Crystal & Space group & Case & Functional & Remark & Result \\
\hline
platinum diselenide (PtSe2) & - & sheet, ε_biax = -0.75% in plane & PBEsol+SOC & - & total energy per atom referenced to zero strain 1.542 meV per atom; mean in-plane stress (σxx + σyy)/2 (negative in compression) -0.755 N/m \\
ordered Mg0.4Cd0.2Zn0.4Te & Imm2, #44 & +1.5% (010) biaxial strain & PET-MAD-S 1.6+D3(BJ) (machine-learned potential) & - & total energy per atom referenced to zero strain 3.252 meV per atom; average in-plane stress (tensile positive) 1.120 GPa \\
BiLiO2 & P4mm, #99 & +1.5% (100) biaxial strain & r²SCAN+D4 & doubtful: the cell's symmetry or starting geometry may have kept it from a lower structure & total energy per atom referenced to zero strain -0.032 meV per atom; average in-plane stress (tensile positive) 0.177 GPa \\
2H-tin disulfide & - & -2.4% (0001) biaxial strain & LDA & - & total energy per atom referenced to zero strain 12.77 meV per atom; average in-plane stress (tensile positive) -4.073 GPa \\
FeNaKF4 & I4mm, #107 & +2% [001] uniaxial strain, lateral dimensions fixed & SevenNet-l3i5+D3(BJ) (machine-learned potential) & - & total energy per atom referenced to zero strain 1.610 meV per atom; σ_uniaxial (tensile > 0) 1.639 GPa \\
V4CuCaO12 & P-1, #2 & (001) in-plane biaxial strain of +1.5%, no out-of-plane cell relaxation & PET-OMat-S (machine-learned potential) & - & total energy per atom referenced to zero strain 1.777 meV per atom; average in-plane stress (tensile positive) 1.253 GPa \\
ZnMnS2 & Cm, #8 & -0.75% (001) biaxial strain & PET-OMat-S (machine-learned potential) & - & total energy per atom referenced to zero strain 0.863 meV per atom; average in-plane stress (tensile positive) -0.895 GPa \\
AlB3N4 & P-4m2, #115 & -1.5% (110) biaxial strain & PET-OMat-S (machine-learned potential) & - & total energy per atom referenced to zero strain 6.725 meV per atom; average in-plane stress (tensile positive) -10.41 GPa \\
fluorite-type nickel disilicide & - & -3% uniaxial deformation along [001] & PET-OMAD-S (machine-learned potential) & - & total energy per atom referenced to zero strain 4.702 meV per atom; σ_uniaxial (tensile > 0) -3.832 GPa \\
In2GeSiO7 & Cm, #8 & +1% uniaxial deformation along [010] & PBEsol & - & total energy per atom referenced to zero strain 0.336 meV per atom; σ_uniaxial (tensile > 0) 1.047 GPa \\
BaZnOS & Cmcm & -3% uniaxial strain along [100], other dimensions held & PBEsol & - & total energy per atom referenced to zero strain 8.798 meV per atom; σ_uniaxial (tensile > 0) -4.716 GPa \\
TiGeSiO6 & P2, #3 & -3% (001) biaxial strain & PBEsol & - & total energy per atom referenced to zero strain 12.56 meV per atom; average in-plane stress (tensile positive) -3.827 GPa \\
Al2Ga2N3As & P3m1, #156 & under +3.6% shear between [0001] and [1-100] & PBE & - & total energy per atom referenced to zero strain 2.965 meV per atom; shear stress σs 1.902 GPa \\
FeRuBi2O6 & R3, #146 & (0001) in-plane biaxial strain of +1.6%, no out-of-plane cell relaxation & MACE-MPA-0 (machine-learned potential) & - & total energy per atom referenced to zero strain -0.454 meV per atom; average in-plane stress (tensile positive) 2.128 GPa \\
ordered Si0.5Ge0.5 & P3m1, #156 & +3.6% uniaxial deformation along [11-20] & Tersoff (force field) & - & total energy per atom referenced to zero strain 12.18 meV per atom; σ_uniaxial (tensile > 0) 5.102 GPa \\
ScIn3O6 & R3, #146 & under +3% shear between [1-100] and [11-20] & SevenNet-0 (machine-learned potential) & - & total energy per atom referenced to zero strain 2.081 meV per atom; shear stress σs 1.715 GPa \\
Ni2FeMn & C2/m, #12 & +1% uniaxial deformation along [100] & MEAM (force field) & not the ground state & total energy per atom referenced to zero strain 0.756 meV per atom; σ_uniaxial (tensile > 0) 2.095 GPa \\
NbTiN2 & P4/mmm, #123 & -2% uniaxial deformation along [100] & MACE-MPA-0 (machine-learned potential) & - & total energy per atom referenced to zero strain 3.002 meV per atom; σ_uniaxial (tensile > 0) -4.681 GPa \\
Nb2ScYO8 & P1, #1 & -1.5% uniaxial deformation along [010] & PBE & - & total energy per atom referenced to zero strain 1.703 meV per atom; σ_uniaxial (tensile > 0) -2.930 GPa \\
ordered Zr0.25Ti0.75O2 & C222, #21 & +1.5% (010) biaxial strain & GFN1-xTB (tight binding) & - & total energy per atom referenced to zero strain 2.982 meV per atom; average in-plane stress (tensile positive) 2.926 GPa \\
neodymium cuprate (Nd2CuO4) & I4/mmm, #139 & (001) in-plane biaxial strain of +1.5%, no out-of-plane cell relaxation & CHGNet 0.3.0 (machine-learned potential) & - & total energy per atom referenced to zero strain 6.394 meV per atom; average in-plane stress (tensile positive) 4.894 GPa \\
monoclinic BaBiO3 & C2/m & +2.4% biaxial strain in the (010) plane & r2SCAN & - & total energy per atom referenced to zero strain 11.95 meV per atom; average in-plane stress (tensile positive) 4.840 GPa \\
Ge3Si & P-6m2 & -1% uniaxial strain along [0001] & Tersoff (force field) & - & total energy per atom referenced to zero strain 1.100 meV per atom; σ_uniaxial (tensile > 0) -1.612 GPa \\
TaVO5 & Pmn21 & +1.6% biaxial strain in the (010) plane & PBE & - & total energy per atom referenced to zero strain 6.232 meV per atom; average in-plane stress (tensile positive) 4.384 GPa \\
ordered GaSb0.5As0.5 & P3m1, #156 & (0001) in-plane biaxial strain of +3%, no out-of-plane cell relaxation & PET-MAD-S 1.6 (machine-learned potential) & - & total energy per atom referenced to zero strain 18.79 meV per atom; average in-plane stress (tensile positive) 3.664 GPa \\
Zn5Pt3 & Pmm2, #25 & (001) in-plane biaxial strain of +1.5%, no out-of-plane cell relaxation & MACE-MPA-0 (machine-learned potential) & - & total energy per atom referenced to zero strain 5.501 meV per atom; average in-plane stress (tensile positive) 3.795 GPa \\
SnZnMgO4 & Imma, #74 & (001) in-plane biaxial strain of +3%, no out-of-plane cell relaxation & SevenNet-0 (machine-learned potential) & - & total energy per atom referenced to zero strain 19.18 meV per atom; average in-plane stress (tensile positive) 7.898 GPa \\
ordered Hg0.5Cd0.5CO3 & R-3, #148 & +1.5% (0001) biaxial strain & PET-OMat-S+D3(BJ) (machine-learned potential) & - & total energy per atom referenced to zero strain 2.379 meV per atom; average in-plane stress (tensile positive) 2.085 GPa \\
germanium disulfide (GeS2) & - & sheet, ε_biax = +1.6% in plane & SevenNet-l3i5 (machine-learned potential) & - & total energy per atom referenced to zero strain 3.624 meV per atom; mean in-plane stress (σxx + σyy)/2 (negative in compression) 0.861 N/m \\
rock salt potassium fluoride & - & -1% uniaxial deformation along [001] & PBE+D3(BJ) & - & total energy per atom referenced to zero strain 0.415 meV per atom; σ_uniaxial (tensile > 0) -0.705 GPa \\
lithium nitride (Li3N) & P6/mmm, #191 & -0.5% uniaxial deformation along [0001] & r2SCAN & - & total energy per atom referenced to zero strain 0.177 meV per atom; σ_uniaxial (tensile > 0) -0.767 GPa \\
rock salt lithium chloride & - & +3% (110) biaxial strain & r2SCAN & - & total energy per atom referenced to zero strain 6.843 meV per atom; average in-plane stress (tensile positive) 2.086 GPa \\